## VTaCu2Ag2Cs2Te8 (space group P2)
r2SCAN+rVV10 results
formation energy from the elements: -0.5 eV atom⁻¹